Calculated properties

According to r²SCAN, an O atom (bonded to 1 In and 3 Zn; to 2 In and 3 Zn without the defect; 3.71 Å from the defect) at interstitial H (charge -1; as H on metal; nearest metals In at 1.8 Å, Zn at 2.2 Å, Zn at 2.5 Å, In at 2.7 Å and In at 3.0 Å) in amorphous In-Zn-O with In:Zn = 2:1 (remark: such values missed their lab check; a learned potential made the glass; usually not the lowest form at this charge; includes a lasting rearrangement of the glass) has a ¹⁷O C_Q of 1.67 MHz and an electric-field-gradient (EFG) asymmetry η of 0.53. According to HSE06 on r2SCAN geometries, an O atom (bonded to 1 In and 2 Ga at 1.84 to 2.32 Å) in amorphous In-Ga-O with In:Ga = 1:2 (non-defective cell, melt-quench realization 3) (remark: such values missed their lab check; a learned potential made the glass) has a ¹⁷O C_Q of 5.16 MHz. At the r²SCAN level, an O atom (bonded to 1 Ga and 3 Zn; 2.93 Å from the defect) at interstitial H (charge +1; as a hydroxyl; nearest metals Zn at 2.3 Å, Zn at 2.4 Å, Zn at 2.5 Å, Ga at 2.8 Å and Zn at 2.8 Å) in amorphous 1:3:6 indium-gallium-zinc oxide (remark: such values missed their lab check; a learned potential made the glass) shows a ¹⁷O C_Q of -3.82 MHz and an electric-field-gradient (EFG) asymmetry η of 0.68. At the HSE06 on r2SCAN geometries level, an O atom (bonded to 2 In and 1 Zn; 3.20 Å from the defect) at an O vacancy (charge +2; the missing O was bonded to 4 Zn; nearest metals Zn at 1.8 Å, Zn at 1.9 Å, Zn at 2.0 Å, Zn at 2.1 Å and Zn at 3.0 Å) in amorphous In-Zn oxide (In:Zn = 1:3) (remark: such values missed their lab check; a learned potential made the glass) shows a ¹⁷O C_Q of 5.41 MHz. At the HSE06 on r2SCAN geometries level, an O atom (bonded to 1 Ga and 2 Zn; 2.54 Å from the defect) at an O vacancy holding two H (charge 0; as two H on metals; the missing O was bonded to 1 Ga and 3 Zn; nearest metals Ga at 1.7 Å, Zn at 2.2 Å, Zn at 2.4 Å, Zn at 2.5 Å and Zn at 3.3 Å) in amorphous Ga-Zn-O with Ga:Zn = 1:2 (remark: such values missed their lab check; a learned potential made the glass; includes a lasting rearrangement of the glass) shows a ¹⁷O C_Q of 4.89 MHz. According to HSE06 on r2SCAN geometries, an O atom (bonded to 3 In; 3.43 Å from the defect) at interstitial H (charge -1; as a hydroxyl; nearest metals In at 2.4 Å, In at 2.7 Å, In at 2.7 Å, In at 3.0 Å and Ga at 3.2 Å) in amorphous 3:1:1 indium-gallium-zinc oxide (remark: such values missed their lab check; a learned potential made the glass; the structure isn't a minimum in HSE06; it may ionize in a larger cell; metals trap two of the electrons, and in HSE06 such forms are almost never as stable as charge +1) has a ¹⁷O C_Q of 3.85 MHz. According to LAK on r2SCAN geometries, an O atom (bonded to 4 In; 2.73 Å from the defect) at an O vacancy holding one H (charge +1; as H on metal; the missing O was bonded to 4 In; nearest metals In at 2.1 Å, In at 2.1 Å, In at 2.4 Å, In at 2.5 Å and Ga at 3.4 Å) in amorphous In-Ga-O with In:Ga = 2:1 (remark: such values missed their lab check; a learned potential made the glass) has a ¹⁷O C_Q of 3.50 MHz. At the r²SCAN level, an O atom (bonded to 3 Ga; 3.57 Å from the defect) at an O vacancy holding one H (charge -1; as H on metal; the missing O was bonded to 3 Ga; nearest metals Ga at 2.0 Å, Ga at 2.0 Å, Ga at 2.6 Å, Ga at 2.7 Å and Ga at 3.0 Å) in amorphous Ga2O3 (remark: such values missed their lab check; a learned potential made the glass; metals trap two of the electrons) shows a ¹⁷O C_Q of 5.23 MHz and an electric-field-gradient (EFG) asymmetry η of 0.15. At the LAK on r2SCAN geometries level, an O atom (bonded to 3 In and 1 Zn; 2.67 Å from the defect) at interstitial H (charge +1; as a hydroxyl; nearest metals Zn at 2.4 Å, Ga at 2.5 Å, In at 2.6 Å, In at 2.8 Å and In at 2.9 Å) in amorphous In-Ga-Zn oxide (In:Ga:Zn = 4:1:1) (remark: such values missed their lab check; a learned potential made the glass) shows a ¹⁷O C_Q of -1.51 MHz. At the HSE06 on r2SCAN geometries level, an O atom (neighbours In at 2.03 Å (which has 5 O), In at 2.05 Å (5 O), In at 2.08 Å (5 O); 3.04 Å from the defect) at interstitial H (charge -1; as H on metal; nearest metals Zn at 1.7 Å, Zn at 1.9 Å, In at 2.3 Å, Zn at 2.5 Å and Zn at 3.1 Å) in amorphous 5:1:6 indium-gallium-zinc oxide (remark: such values missed their lab check; a learned potential made the glass; usually not the lowest form at this charge; includes a lasting rearrangement of the glass) shows a ¹⁷O C_Q of 4.91 MHz and an electric-field-gradient (EFG) asymmetry η of 0.28. At the LAK on r2SCAN geometries level, an O atom (bonded to 3 Ga; to 1 In and 3 Ga without the defect; 3.65 Å from the defect) at an O vacancy (charge +2; the missing O was bonded to 3 Ga; nearest metals Ga at 1.4 Å, Ga at 2.2 Å, Ga at 2.4 Å, Ga at 3.4 Å and Ga at 3.5 Å) in amorphous In-Ga-O with In:Ga = 1:5 (remark: such values missed their lab check; a learned potential made the glass; the structure isn't a minimum in HSE06; includes a lasting rearrangement of the glass) shows a ¹⁷O C_Q of 4.75 MHz. At the r²SCAN level, an O atom (bonded to 1 In, 1 Ga and 1 Zn at 1.84 to 2.15 Å) in amorphous 1:2:1 indium-gallium-zinc oxide (non-defective cell, melt-quench realization 6) (remark: such values missed their lab check; a learned potential made the glass) shows a ¹⁷O C_Q of 4.71 MHz and an electric-field-gradient (EFG) asymmetry η of 0.53.